Calculated properties

Q: What does r²SCAN+rVV10 give for monoclinic Ag₂Ga₂TeS₃ (C2)?
A: The magnetic moment per atom is 0.00 Bohr magnetons per atom.

Task: estimate the r²SCAN+rVV10 result for HfRh4In3 (P4/mmm).
Answer: magnetic moment per atom 0.00 Bohr magnetons per atom

Q: What does r2SCAN give for tetragonal MgPd₅Si (P4/mmm)?
A: The magnetic moment per atom is 0.00 Bohr magnetons per atom.

Task: estimate the r2SCAN result for hexagonal Zn₂TaN₃ (P6₃mc).
Answer: magnetic moment per atom 0.00 Bohr magnetons per atom

Q: What does r²SCAN+rVV10 give for tetragonal BaBe₂N₂ (I4/mcm)?
A: The magnetic moment per atom is 0.00 Bohr magnetons per atom.

Q: What does HSE06 give for CaTi5O11 (Pnma)?
A: The magnetic moment per atom is 0.00 Bohr magnetons per atom.

Q: What does r²SCAN+rVV10 give for Sc2MgHf (P4/mmm)?
A: The magnetic moment per atom is 0.00 Bohr magnetons per atom.

Task: estimate the r2SCAN result for tetragonal Mg₇MoBe₈Si₁₆P₃₂ (I4̄).
Answer: magnetic moment per atom 0.00 Bohr magnetons per atom

Q: What does r2SCAN give for orthorhombic TlIn₂GaSe₄ (I222)?
A: The magnetic moment per atom is 0.00 Bohr magnetons per atom.

Q: What does r²SCAN+rVV10 give for orthorhombic Sr₅GeSb₂ (Pnma)?
A: The magnetic moment per atom is 0.00 Bohr magnetons per atom.

Q: What does r²SCANh give for monoclinic Ag₂₄Sb₇PS₃₂ (Cm)?
A: The magnetic moment per atom is 0.00 Bohr magnetons per atom.

Task: estimate the r²SCAN+rVV10 result for CaAgBi (P63mc).
Answer: magnetic moment per atom 0.00 Bohr magnetons per atom

Q: What does r2SCAN give for zinc blende BP (F4̄3m)?
A: The magnetic moment per atom is 0.00 Bohr magnetons per atom.

Q: What does r2SCAN give for Zr6CoSb2 (P-62m)?
A: The magnetic moment per atom is 0.00 Bohr magnetons per atom.

Q: What does r²SCAN+U give for monoclinic La₁₈Ni₁₂O₄₁ (Cm)?
A: The magnetic moment per atom is 0.00 Bohr magnetons per atom.

Q: What does r²SCAN+rVV10 give for trigonal NaCuMnSe₂ (P3m1)?
A: The magnetic moment per atom is 0.00 Bohr magnetons per atom.